First-principles data

r²SCAN predicts that the lithium lanthanum germanide LiLaGe (F-43m) (spin polarization neglected) has an E_form of -0.57 eV atom⁻¹.
r²SCAN predicts that Ru2MnAl intermetallic (Fm-3m) has a magnetic moment per atom of 0.00 μ_B/atom.